r²SCAN+rVV10 gives Au2BiTe in R-3m a unscreened plasma energy of free electrons of 7.49 eV, a least unscreened plasma energy over polarisations of 7.43 eV, a lowest plasmon of 7.36 eV, a plasmonic quality −ε1/ε2 at 633 nm of 0.97, a sunlight absorbed by an opaque piece of 21 % and a daylight through a 10 nm film of 18 %.

r2SCAN predicts that Mg2Pd9As in P4/mmm has a unscreened plasma energy of free electrons of 4.07 eV, a plasmonic quality −ε1/ε2 at 633 nm of 0.26, a sunlight absorbed by an opaque piece of 35 %, a daylight through a 10 nm film of 19 %, a width of hyperbolic range of 0.00 eV and a mean interband ε2 from 800 to 2500 nm of 45.

r2SCAN predicts that Ti3CP in Cmcm, orthorhombic has a unscreened plasma energy of free electrons of 3.12 eV, a least unscreened plasma energy over polarisations of 2.41 eV, a lowest plasmon of 20.51 eV, a sunlight absorbed by an opaque piece of 46 %, a daylight through a 10 nm film of 26 % and a width of hyperbolic range of 0.00 eV.

r2SCAN predicts that CaTiPt in P4/nmm, tetragonal has a unscreened plasma energy of free electrons of 3.41 eV, a least unscreened plasma energy over polarisations of 1.96 eV, a lowest plasmon of 11.84 eV, a plasmonic quality −ε1/ε2 at 633 nm of 0.05, a sunlight absorbed by an opaque piece of 53 % and a daylight through a 10 nm film of 39 %.

r2SCAN predicts that Pd12CuSn3 in P4/mmm, tetragonal has a unscreened plasma energy of free electrons of 2.91 eV, a least unscreened plasma energy over polarisations of 2.61 eV, a plasmonic quality −ε1/ε2 at 633 nm of 0.35, a sunlight absorbed by an opaque piece of 35 %, a daylight through a 10 nm film of 19 % and a width of hyperbolic range of 0.00 eV.

r2SCAN predicts that Ba2GaSn2 in Amm2, orthorhombic has a unscreened plasma energy of free electrons of 3.77 eV, a least unscreened plasma energy over polarisations of 1.89 eV, a lowest plasmon of 10.11 eV, a plasmonic quality −ε1/ε2 at 633 nm of 0.17, a sunlight absorbed by an opaque piece of 51 % and a daylight through a 10 nm film of 42 %.

r2SCAN predicts that YNiCu4 in P-6m2 has a unscreened plasma energy of free electrons of 4.74 eV, a least unscreened plasma energy over polarisations of 4.00 eV, a lowest plasmon of 12.60 eV, a plasmonic quality −ε1/ε2 at 633 nm of 0.41, a sunlight absorbed by an opaque piece of 31 % and a daylight through a 10 nm film of 27 %.

r²SCAN+rVV10 gives Y6SbTe3S2 in C2/m a unscreened plasma energy of free electrons of 3.06 eV, a least unscreened plasma energy over polarisations of 2.02 eV, a lowest plasmon of 16.32 eV, a plasmonic quality −ε1/ε2 at 633 nm of 0.03, a sunlight absorbed by an opaque piece of 54 % and a daylight through a 10 nm film of 56 %.

r2SCAN predicts that HfPt2Ga2 in Pmmn, orthorhombic has a unscreened plasma energy of free electrons of 4.20 eV, a least unscreened plasma energy over polarisations of 2.61 eV, a lowest plasmon of 14.88 eV, a sunlight absorbed by an opaque piece of 44 %, a daylight through a 10 nm film of 22 % and a width of hyperbolic range of 0.00 eV.

r2SCAN predicts that La8AuSn2 in C2/m, monoclinic has a unscreened plasma energy of free electrons of 2.00 eV, a least unscreened plasma energy over polarisations of 1.59 eV, a lowest plasmon of 11.52 eV, a plasmonic quality −ε1/ε2 at 633 nm of 0.29, a sunlight absorbed by an opaque piece of 39 % and a daylight through a 10 nm film of 26 %.

r2SCAN predicts that Sc2Mo2C3 in C2/m, monoclinic has a unscreened plasma energy of free electrons of 2.69 eV, a least unscreened plasma energy over polarisations of 2.12 eV, a lowest plasmon of 19.44 eV, a sunlight absorbed by an opaque piece of 49 %, a daylight through a 10 nm film of 26 % and a width of hyperbolic range of 0.00 eV.

r2SCAN gives Au5GeSb4 in I4/mmm, tetragonal a unscreened plasma energy of free electrons of 8.98 eV, a least unscreened plasma energy over polarisations of 8.36 eV, a lowest plasmon of 9.77 eV, a plasmonic quality −ε1/ε2 at 633 nm of 1.2, a sunlight absorbed by an opaque piece of 16 % and a daylight through a 10 nm film of 16 %.

r2SCAN gives Mn6RuIr in P4/m, tetragonal a unscreened plasma energy of free electrons of 3.47 eV, a least unscreened plasma energy over polarisations of 3.38 eV, a lowest plasmon of 10.76 eV, a sunlight absorbed by an opaque piece of 41 %, a daylight through a 10 nm film of 16 % and a width of hyperbolic range of 0.00 eV.

r2SCAN gives ScPd9Te2 in P4/mmm a unscreened plasma energy of free electrons of 3.23 eV, a least unscreened plasma energy over polarisations of 2.10 eV, a plasmonic quality −ε1/ε2 at 633 nm of 0.02, a sunlight absorbed by an opaque piece of 41 %, a daylight through a 10 nm film of 19 % and a width of hyperbolic range of 0.00 eV.

r2SCAN gives Sr2Cu3In in Fmmm, orthorhombic a unscreened plasma energy of free electrons of 4.11 eV, a least unscreened plasma energy over polarisations of 2.30 eV, a lowest plasmon of 6.03 eV, a plasmonic quality −ε1/ε2 at 633 nm of 1.3, a sunlight absorbed by an opaque piece of 33 % and a daylight through a 10 nm film of 46 %.

r2SCAN predicts that LaRh3As in I4mm, tetragonal has a unscreened plasma energy of free electrons of 3.21 eV, a least unscreened plasma energy over polarisations of 3.09 eV, a lowest plasmon of 8.70 eV, a sunlight absorbed by an opaque piece of 42 %, a daylight through a 10 nm film of 21 % and a width of hyperbolic range of 0.00 eV.

r2SCAN predicts that Y4Ir2Zn in R-3m, rhombohedral has a unscreened plasma energy of free electrons of 4.14 eV, a least unscreened plasma energy over polarisations of 4.05 eV, a lowest plasmon of 12.08 eV, a sunlight absorbed by an opaque piece of 48 %, a daylight through a 10 nm film of 39 % and a width of hyperbolic range of 0.00 eV.

r2SCAN gives MnPd6Cu in Fm-3m, cubic a unscreened plasma energy of free electrons of 5.64 eV, a least unscreened plasma energy over polarisations of 5.50 eV, a lowest plasmon of 7.93 eV, a plasmonic quality −ε1/ε2 at 633 nm of 0.51, a sunlight absorbed by an opaque piece of 30 % and a daylight through a 10 nm film of 22 %.

r2SCAN gives MnCoGe in P-62m a unscreened plasma energy of free electrons of 3.39 eV, a least unscreened plasma energy over polarisations of 3.16 eV, a lowest plasmon of 20.50 eV, a sunlight absorbed by an opaque piece of 45 %, a daylight through a 10 nm film of 15 % and a width of hyperbolic range of 0.00 eV.

r2SCAN predicts that B2 HfPt in Pm-3m, cubic has a unscreened plasma energy of free electrons of 6.95 eV, a lowest plasmon of 2.81 eV, a width of clear window above plasmon of 0.00 eV, a plasmonic quality −ε1/ε2 at 633 nm of 1.2, a sunlight absorbed by an opaque piece of 31 % and a daylight through a 10 nm film of 46 %.

r2SCAN predicts that SrAg2InS4 in I-42m has a unscreened plasma energy of free electrons of 2.52 eV, a least unscreened plasma energy over polarisations of 0.52 eV, a lowest plasmon of 1.14 eV, an interband onset of 0.57 eV, a width of clear window above plasmon of 0.00 eV and a sunlight absorbed by an opaque piece of 76 %.

r2SCAN predicts that HfFeC in P-62m, hexagonal has a unscreened plasma energy of free electrons of 2.61 eV, a lowest plasmon of 21.74 eV, a sunlight absorbed by an opaque piece of 51 %, a daylight through a 10 nm film of 27 % and a mean interband ε2 from 800 to 2500 nm of 25.

r2SCAN predicts that BaIrAuGa2 in P4/mmm, tetragonal has a unscreened plasma energy of free electrons of 2.93 eV, a least unscreened plasma energy over polarisations of 2.23 eV, a lowest plasmon of 12.33 eV, a sunlight absorbed by an opaque piece of 62 %, a daylight through a 10 nm film of 33 % and a width of hyperbolic range of 0.00 eV.

r2SCAN gives NbCoRhZn in F-43m, cubic a unscreened plasma energy of free electrons of 2.46 eV, a lowest plasmon of 15.39 eV, a sunlight absorbed by an opaque piece of 45 %, a daylight through a 10 nm film of 15 % and a mean interband ε2 from 800 to 2500 nm of 29.